{"formula": "C6H18N8O6Te2", "sg": "P-1", "xc": "r²SCAN+D3(BJ)", "mean electron effective mass [electron masses]": 2.59}
{"formula": "orthorhombic Zn₂Hg₂CdS₅", "sg": "C222₁, No. 20", "xc": "r²SCAN", "mean electron effective mass [electron masses]": 0.12}
{"formula": "BaAl2SnO6", "sg": "R-3", "xc": "GGA-PBEsol", "mean electron effective mass [electron masses]": 0.42}
{"formula": "tetragonal TaLuN₂O", "sg": "P4mm, No. 99", "case": "at a pressure of 10 GPa", "xc": "GGA-PBEsol", "mean electron effective mass [electron masses]": 0.20}
{"formula": "tetragonal Al₄P₃Bi", "sg": "I4̄2m, No. 121", "xc": "PBEsol+D3(BJ)", "mean electron effective mass [electron masses]": 0.23}
{"formula": "orthorhombic AuCs₂As", "sg": "Cmcm, No. 63", "case": "in the Cs₂AuSb lattice", "xc": "r²SCAN", "mean electron effective mass [electron masses]": 0.30}
{"formula": "KBiF6", "sg": "R-3", "xc": "HSE06", "mean electron effective mass [electron masses]": 1.09}
{"formula": "RbScTe2", "sg": "R-3m", "xc": "HSE12", "mean electron effective mass [electron masses]": 0.55}